First-principles data

In3Te2 (space group P-3m1); r2SCAN+rVV10; density: 6.52 g/cm^3; energy above the convex hull of competing phases: 39 meV per atom; cohesive energy (E_coh): 2.90 eV atom⁻¹; density of states at the Fermi energy: 0.30 per eV per atom
tetragonal tungsten disilicide; r2SCAN; density: 9.90 g/cm^3; cohesive energy (E_coh): 6.08 eV atom⁻¹; density of states at the Fermi energy: 0.064 per eV per atom [lab value: density = 9870 kg/m³ (C11b)]
silver zinc gallium selenide AgZnGaSe3 (space group Cm); r2SCAN+rVV10; total magnetic moment per atom: 0.00 μ_B/atom
CsZnPH4Br4 (space group P2_1/c); r2SCAN; G-modulus: 5 GPa; Young modulus: 14 GPa
lithium zinc nitride Li5Zn2N3 (space group R-3m), gap: HSE06, wavelength: 589, thickness: 500; r2SCAN with independent particles and HSE06's gap, where absorption reaches 1 per μm (remark: by direct transitions alone, 0.34 eV above the indirect gap); optical absorption edge taken at α = 1 μm⁻¹: 1.98 eV
Nb12InSnSi4C6 (space group P-6), (11-20) slab; r2SCAN; surface energy per unit area: 1.90 J/m^2
KSbO3-type Bi3Mn3O11; r2SCAN; mean atomic volume: 11.1 Å^3/atom
Hf12TlInGe4C6 (space group P-6); r2SCAN; mean atomic volume: 16.5 Å^3/atom
zinc beryllium telluride ZnBe3Te4 (space group P3m1); DD-r2SCANH with spin-orbit coupling; theoretical electronic band gap: 2.46 eV
Cu2VI5 (space group Cm); r2SCAN (remark: the magnetic order is undecided); total magnetic moment per atom: 0.34 μ_B/atom
Au2SiSe3 (space group Cc); PBEsol; K0: 28 GPa
PdF2 (space group Pbcn); HSE06; theoretical electronic band gap: 3.41 eV